Simulation summary

compound  system  functional  remark  average tilt of the tails away from the perpendicular to the surface [degrees]
bare AlN(10-10)  ordered monolayer of the phosphonic acid C11H23O3P (R-PO(OH)2 → RPO3H* + H*, R = undec-10-enyl, H* on a surface anion), 4.32 molecules per nm², 2 per cell  rev-vdW-DF2  this kind of calculation missed its lab check; such tilts were far too large; protons moved, so the layer isn't quite the equation's product; the molecules pull a cation off the surface, and may etch it  39.5
bare Al(111)  ordered monolayer of the phosphonic acid C7H9O3P (R-PO(OH)2 → RPO3H* + ½ H2, R = benzyl), 4.15 molecules per nm², 2 per cell  rev-vdW-DF2  this kind of calculation missed its lab check; such tilts were far too large  35
bare Pt(111) surface  ordered monolayer of the phosphonic acid C7H9O3P (R-PO(OH)2 → RPO3H* + ½ H2, R = benzyl), 4.28 molecules/nm², 2 per cell  rev-vdW-DF2  this kind of calculation missed its lab check; such tilts were far too large  50
bare tetragonal SrTiO3(001), TiO2-ended  ordered monolayer of the thiol C8H18S (R-SH → RS* + H*, R = octyl, H* on a surface anion), 4.95 molecules/nm², 3 per cell  rev-vdW-DF2  this kind of calculation missed its lab check; such tilts were far too large; protons moved, so the layer isn't quite the equation's product  28.7
bare monoclinic ZrO2(001) substrate  ordered monolayer of the carboxylic acid C9H18O2 (R-COOH → RCOO* + H*, R = octyl, H* on a surface anion), 2.48 molecules/nm², 2 per cell  rev-vdW-DF2  this kind of calculation missed its lab check; such tilts were far too large; includes a rearrangement of the surface  62
unpassivated (0001) face of hexagonal La2O3  ordered monolayer of the thiol C12H26S (R-SH → RS* + H*, R = dodecyl, H* on a surface anion), 4.99 molecules/nm², 2 per cell  rev-vdW-DF2  this kind of calculation missed its lab check; such tilts were far too large; includes a rearrangement of the surface  20
clean (0001) facet of α-phase Al2O3  ordered monolayer of the phosphonic acid C7H9O3P (R-PO(OH)2 → RPO3H* + H*, R = benzyl, H* on a surface anion), 5.11 molecules/nm², 2 per cell  rev-vdW-DF2  this kind of calculation missed its lab check; such tilts were far too large; protons moved, so the layer isn't quite the equation's product; the molecules pull a cation off the surface, and may etch it  41.5
bare GaN(10-10) surface  ordered monolayer of the phosphonic acid C8H19O3P (R-PO(OH)2 → RPO3H* + H*, R = octyl, H* on a surface anion), 2.43 molecules/nm², 2 per cell  rev-vdW-DF2  this kind of calculation missed its lab check; such tilts were far too large; protons moved, so the layer isn't quite the equation's product  66
bare Ag(111) surface  ordered monolayer of the alkyne C6H10 (R-C≡CH → RCC* + ½ H2, R = butyl), 5.56 molecules/nm², 2 per cell  rev-vdW-DF2  this kind of calculation missed its lab check; such tilts were far too large  7.5
bare rutile TiO2(110)  ordered monolayer of the thiol C6H6S (R-SH → RS* + H*, R = phenyl, H* on a surface anion), 3.49 molecules per nm², 2 per cell  rev-vdW-DF2  this kind of calculation missed its lab check; sensitive to the slab's thickness; such tilts were far too large; protons moved, so the layer isn't quite the equation's product  48.5
bare CoSi2(111), ending in a Si-Co-Si trilayer  ordered monolayer of the carboxylic acid C5H10O2 (R-COOH → RCOO* + ½ H2, R = butyl), 5.47 molecules/nm², 2 per cell  rev-vdW-DF2  this kind of calculation missed its lab check; such tilts were far too large; includes a rearrangement of the surface  35.5
bare Ta(110) surface  ordered monolayer of the phosphonic acid C12H11O3P (R-PO(OH)2 → RPO3H* + ½ H2, R = biphenyl-4-yl), 3.72 molecules/nm², 2 per cell  rev-vdW-DF2  this kind of calculation missed its lab check; such tilts were far too large  34.5